Calculated properties

With RPBE on r2SCAN geometries, we obtain for vacancy-mediated Ru diffusion in nickel disilicide (NiSi2) (No. 225) (occupying the Ni lattice site, associated with a missing Ni atom) (remark: not checked against measurements) a solute–vacancy binding enthalpy at 0 K (positive when the pair is bound) of 0.02 eV.
With DFT (r2SCAN), we obtain for an extra O atom in amorphous Zr41Si11N48 (in one cell, at the highest saddle of the easiest endless path, with nearby atoms Zr 2.01, Zr 2.04, Zr 2.14 Å away, without zero-point energy) (remark: not checked against measurements; the glass itself settled at a site, which makes this unsure; a most stable site has a host atom moved to another place, and a lower one may have been missed; for H in metallic glasses such barriers are mostly above the measured ones; a learned potential made the glass) an E_a for diffusion of 2.92 eV.
Calculations on Au on Si's site next to interstitial Mn in diamond cubic Si (Fd-3m) (in its lowest form at each charge) with hybrid DFT (HSE06) yield a ΔE_f (q = +1, E_F = E_VBM) at a hydrostatic volume change ΔV/V_0 = -1.5% of 114 meV, a ΔE_f (q = +1, E_F = E_VBM) at a hydrostatic volume change ΔV/V_0 = +1.5% of -112 meV, a ΔE_f at -2% biaxial strain in the (001) plane, lowest-energy defect orientation, q = +1, E_F = E_VBM of 200 meV, a ΔE_f at +2% biaxial strain in the (001) plane, lowest-energy defect orientation, q = +1, E_F = E_VBM of -67 meV, a change in defect formation energy at -1% strain under uniaxial stress along [110] for charge state +1, most favorable orientation, Fermi level at the VBM of 81 meV and a change in defect formation energy at +1% strain under uniaxial stress along [110] for charge state +1, most favorable orientation, Fermi level at the VBM of -47 meV.
Calculations on an extra Mg atom in amorphous Na2Si2O5 (Fermi level at mid-gap) with HSE06 on r2SCAN geometries (remark: not checked against measurements; a learned potential made the glass) yield an energetically favoured charge state of 2 e.
Calculations on a shorted capacitor of polar (Pca21) Hf0.5Zr0.5O2 (001) between Ti(0001) electrodes (8 cation planes thick, ordered alloy, hcp Ti strained to fit the film, abrupt single-domain model, polarization counted from cubic fluorite) with PBEsol with a finer k-mesh on r2SCAN+rVV10 geometries (remark: the same calculation in HSE06 missed its lab check; the film became distorted at an interface) yield an electron barrier Φ_e at the interface with negative bound polarization charge of 0.83 eV, a conduction-band offset from the electrode Fermi level (P toward the interface) of 0.36 eV, a hole barrier height for polarization directed away from the interface of 3.18 eV and a depth of the valence-band maximum below the electrode Fermi level (P toward the interface) of 3.65 eV.
With RPBE on r2SCAN geometries, we obtain for Li_i in niobium (Nb) (No. 229) (remark: not checked against measurements) a Li defect formation energy (reference: elemental bulk Li) of 3.40 eV.
Calculations on interstitial Ni in cubic Sc2O3 (Ia-3) with DD-RSH-CAM (remark: a lower state may be missing; this method missed its lab check on levels) yield a luminescence band width at room temperature for capture of a hole by the defect with charge +1 of 0.78 eV.
Calculations on a Zn atom (bonded to 5 O; 2.90 Å from the defect) at an O vacancy (charge +2; the missing O was bonded to 4 Zn; nearest metals Zn at 1.9 Å, Zn at 2.1 Å, Zn at 2.4 Å, Zn at 2.9 Å and Zn at 2.9 Å) in amorphous In-Zn oxide (In:Zn = 1:3) with DFT (r2SCAN) (remark: such values missed their lab check; a learned potential made the glass) yield a C_Q (e²qQ/h) of ⁶⁷Zn of 12.4 MHz and a η_Q of 0.20.
With DFT (r2SCAN), we obtain for Sc,H-codoped polar orthorhombic HfO2 (Pca2₁) with Sc on 3.12% of cation sites and H on 1.56% of anion sites (unstressed, a single quasi-random Hf31ScO63H supercell, uniform P reversal in which polar and spacer layers trade places) (remark: not checked against measurements) a reaction energy of polarization switching, E_final − E_initial, without dopant rearrangement of 9.1 meV per formula unit and a P_s = ΔP/2 along the c axis of 51.3 μC cm⁻².
Calculations on Ti4 cluster adsorbed on the clean (-111) surface of monoclinic HfO2 (unreacted on the surface) with rev-vdW-DF2 (remark: the same calculation in r2SCAN+rVV10 missed its lab check) yield an E_upright/heaped − E_flat of 0.42 eV.
With detailed balance with unit sticking on r2SCAN+rVV10//rev-vdW-DF2, we obtain for surface-bound SiH3CH3 on silicon-terminated Mo5Si3(110) (remark: the same calculation in rev-vdW-DF2 missed its lab check on binding energies; some starts fell apart, so it may be short-lived) a desorption rate constant at 200 °C, log10(k/s⁻¹) of 2.2, a desorption rate constant at 300 °C, log10(k/s⁻¹) of 4.7 and a desorption rate constant at 400 °C, log10(k/s⁻¹) of 6.4.
Calculations on the removal of one surface atom as Co(g) on Co(0001) at zero adsorbate coverage (in-plane supercell area: 0.63 nm2) with r2SCAN+rVV10 (remark: not checked against measurements; an upper bound) yield an E_removal (easiest site found, any ligands from the surface) of 6.23 eV.
With r2SCAN-D4/SMD//B3LYP-D4, we obtain for aqueous hydrolysis, with H3PO4 assisting, of the Si-O bond joining SiH(CH3)2 and OSiH3 in a silylated-oxide or low-k-film cluster model (extra explicit waters: 3, etchant: 1 M, mechanism: associative) (remark: this method missed its lab check) a Gibbs free energy barrier at 25 °C (largest rise from the reactants or any preceding minimum) of 92.5 kJ mol⁻¹ and a base-10 logarithm of the per-bond Eyring rate in s⁻¹ at 25 °C and an etchant concentration of 1 mol L⁻¹ of -3.4.
Calculations on gaseous PhCHO (name: benzaldehyde) with binary-encounter-Bethe (BEB) theory on G0W0 levels//ωB97X-D3(BJ) (remark: not checked against measurements) yield an incident electron energy at maximum ionization cross section of 77 eV.
Calculations on EtOH adsorbed on AlN(10-10), with one OH on each top Al and one H on each top N (coverage 1.08 per nm², intact) with RPBE-D3//r2SCAN+rVV10 (remark: not checked against measurements; the surface is metastable, as it has a lower form) yield an E_ad (negative values indicate attraction to the surface) of -0.60 eV.
With LDA on PBEsol geometries, we obtain for randomly distributed substitutional Ta on Ti sites in titanium disilicide (TiSi2) (No. 70) (c = 11.9/100 per lattice site, or 36% relative to Ti sites only) a Fermi-level DOS per atom of 0.19 states/(eV atom).
With DFT (r2SCAN), we obtain for a Zn atom (bonded to 5 O and 1 H; to 5 O without the defect; 1.81 Å from the defect) at an O vacancy with one H 2.3 Å away (charge -1; as H on metal; the missing O was bonded to 3 In and 1 Ga; the metals nearest to the vacant site are Ga at 1.8 Å, In at 2.1 Å, In at 2.3 Å, In at 2.7 Å and Zn at 3.0 Å) in amorphous In-Ga-Zn oxide (In:Ga:Zn = 3:1:2) (remark: such values missed their lab check; a learned potential made the glass; the structure isn't a minimum in HSE06; it may ionize in a larger cell; metals trap two of the electrons, and in HSE06 such forms are almost never as stable as charge +1) a C_Q (e²qQ/h) of ⁶⁷Zn of -15.9 MHz and a η_Q of 0.14.
With r2SCAN+rVV10, we obtain for the reaction GeH4(g) + Cl* → GeH3* + HCl(g) (exchange with a surface group; the two bonds swap partners) at a surface Ge atom on chlorine-covered germanium (001) 2×1 surface (2.56 nm² simulation cell) (remark: not checked against measurements) an adsorption energy before reaction (negative if bound) of -0.12 eV, an energy of the separated products relative to the separated reactants of 0.02 eV, a ΔE_rxn from the separated reactants to the adsorbed products, prior to desorption of -0.11 eV and an energy needed to release the adsorbed product into the gas phase of 0.13 eV.
With optB88-vdW//rev-vdW-DF2, we obtain for the reaction Cu(hfac)2(g) + 2 Al(CH3)3(g) → Cu(s) + 2 Al(hfac)(CH3)2(g) + 2 CH3(g) (hfac: hexafluoroacetylacetonate) (remark: this method missed its lab check, putting depositions too far uphill) a ΔE_rxn (electronic) of -1.43 eV, a free energy of reaction, ΔG_r, at 200 °C and a partial pressure of 1 bar for each gas of -2.11 eV, a free energy of reaction, ΔG_r, at 300 °C and a partial pressure of 1 bar for each gas of -2.23 eV and a free energy of reaction, ΔG_r, at 400 °C and a partial pressure of 1 bar for each gas of -2.35 eV.
Calculations on an ordered monolayer of the thiol C2H6S (R-SH → RS* + ½ H2, R = ethyl) on bare NiAl(110) with r2SCAN+rVV10 on rev-vdW-DF2 geometries (remark: not checked against measurements; a small difference, which magnifies errors) yield an energy change per molecule added on taking the packing density from 3.46 to 4.33 per nm² (negative if energy is released) of -0.9 eV.
With optB88-vdW//rev-vdW-DF2, we obtain for the reaction MoF6* + H* → MoF5* + HF* on Mo/Si-terminated tetragonal MoSi2(110) (remark: this method puts whole depositions too far uphill) an energy of reaction with all species adsorbed separately of -0.67 eV.
With RPBE, we obtain for Ni_6 adsorbed on pristine CoSi2(111) with an outermost Si-Co-Si trilayer (unreacted on the surface) (remark: the same calculation in r2SCAN+rVV10 missed its lab check; a larger cell may hold a lower, longer shape; rests on an intact structure that is metastable against reacting with the surface; the flat form isn't level) an E_upright/heaped − E_flat of 1.83 eV.
With HISS, we obtain for W_C in cubic diamond (carbon) (N↑ − N↓ equivalent to 1 μB at q = +1 and 2 μB at q = 0) an offset ΔQ of the potential energy curve minima for charge states +1 and 0 of 0.33 amu^½ Å and a largest shift in atomic position between the relaxed +1 and 0 charge states of 0.02 Å.
With DFT (r2SCAN), we obtain for PtAl2 (Fm-3m) (fluorite-type structure, in shear on (110) along [1-10], other stresses relaxed) a d(Al–Al) (most elongated Al–Al bond, shear strain γ = 0%) of 2.949 Å, a d(Al–Al) (most elongated Al–Al bond, shear strain γ = 1.4%) of 2.970 Å, a d(Al–Al) (most elongated Al–Al bond, shear strain γ = 3.5%) of 3.003 Å, a d(Al–Al) (most elongated Al–Al bond, shear strain γ = 7%) of 3.061 Å and a d(Al–Al) (most elongated Al–Al bond, shear strain γ = 10.5%) of 3.121 Å.
Calculations on the aqueous oxidation of the Si-Si bond of Si(OH)3-SiF3 (a cluster model of silicon) by peracetic acid (3 further explicit waters, etchant at 1 mol/L, multistep oxidation) with LC-ωPBE-D3(BJ)/SMD//B3LYP-D4 (remark: this method missed its lab check) yield a free energy of the pre-reaction complex with respect to the isolated reactants at 25 °C of 12.6 kJ mol⁻¹, a ΔG‡(TS1) vs. separated reactants (Si–O formation + H transfer, 25 °C) of 25.4 kJ mol⁻¹, a ΔG(INT) vs. separated reactants (bond intact, 25 °C) of 13.0 kJ mol⁻¹, a second transition-state free energy at 25 °C for silicon–oxygen bond formation with hydrogen transfer and cleavage of the Si–Si and O–O bonds, referenced to infinitely separated reactants of 49.4 kJ mol⁻¹ and a ΔG(separated reactants → product complex) at 25 °C of -566.6 kJ mol⁻¹.
Calculations on the aqueous cleavage of the Si-O bond of Si(OSiH3)3-OSiH3 (a cluster model of SiO2) by water (helped by NH3) (3 further explicit waters, etchant at 1 mol/L, associative path) with ωB97M-V/SMD//B3LYP-D4 (remark: this method missed its lab check) yield a Gibbs free energy barrier at 25 °C (largest rise from the reactants or any preceding minimum) of 69.4 kJ mol⁻¹, a base-10 logarithm of the per-bond Eyring rate in s⁻¹ at 25 °C and an etchant concentration of 1 mol L⁻¹ of 0.6 and a log k_2 (Eyring, per bond, k_2 in M⁻¹ s⁻¹, 25 °C, infinite dilution) of 0.6.
With PBEsol ΔSCF on r2SCAN+rVV10 geometries, we obtain for an N atom (in a molecule with no bond to the surface; bonded to 3 C; one of 2 alike) of intact adsorbed 1,3-dimethylimidazol-2-ylidene on hydroxylated α-Al2O3(0001), with 15.3 bridging OH per nm² (coverage 0.73 per nm²) a N 1s core-level binding energy (CLBE, from the surface's pre-adsorption vacuum level, aligned to one measured peak) of 405.67 eV.
Calculations on an In atom (bonded to 5 O; to 6 O without the defect; 2.20 Å from the defect) at an O vacancy holding two H (charge +2; as one H on metal and a hydroxyl; the missing O was bonded to 2 In, 1 Ga and 1 Zn; nearest metals Zn at 2.0 Å, In at 2.2 Å, In at 2.3 Å, Ga at 2.5 Å and In at 3.4 Å) in amorphous In-Ga-Zn-O (In:Ga:Zn = 1:2:1) with LAK on r2SCAN geometries (remark: such values missed their lab check, which had only other elements; a learned potential made the glass) yield a ¹¹⁵In NQCC (C_Q) of 217 MHz.
With rev-vdW-DF2//r2SCAN+rVV10, we obtain for the removal of one surface atom as GaCl3(g) on initially bare a-InGaZnO4 after replacement of 6.0 O/nm² with Cl (2 Cl per O replaced) (in-plane supercell area: 1.16 nm2) (remark: not checked against measurements; a rebuilt layer, which a real surface needn't reach; an upper bound; one patch of a glass that a learned potential made) an E_removal (easiest site found, any ligands from the surface) of 0.68 eV.
Calculations on the bond-breaking step Al(C2H5)2I* → Al(C2H5)I* + C2H5* on η2-CuAl(001) (b < c < a) terminated in Al/Cu with optB88-vdW//rev-vdW-DF2 (remark: the same calculation in rev-vdW-DF2 missed its lab check) yield a forward activation barrier from the adsorbed reactant of 0.12 eV and a transition-state energy referenced to the vapour-phase reactant of -1.86 eV.
Calculations on the band of the bend of OH bonded to Si (mixed with the Si-O stretch of OH bonded to Si; the lower in wavenumber of 2 such; one mode per cell) at the reacting site after the step O-H* + SiMe3(OEt) → O-SiMe2(OEt)* + CH4 on alpha-cristobalite SiO2 (101) surface carrying 4.9 × 10¹⁴ single silanols/cm² (slab model with a cell area of 1.6 nm²) with DFT-PBEsol (remark: not checked against measurements; the product may have lower forms; rough, from few k-points) yield an I_IR per cell (in-plane, x + y) of 15 km/mol.
With rev-vdW-DF2 + harmonic transition-state theory, we obtain for the inward C diffusion step at the RuAl(110) surface terminated by Al and Ru (1.3 C atoms/nm², from the lowest-energy site within 2.15 Å below the surface to the lowest-energy site at a depth of 2.15–4.3 Å) (remark: not checked against measurements) a log₁₀ k (T = 200 °C, k in s⁻¹) of -4.7, a log₁₀ k (T = 300 °C, k in s⁻¹) of -1.6 and a log₁₀ k (T = 400 °C, k in s⁻¹) of 0.6.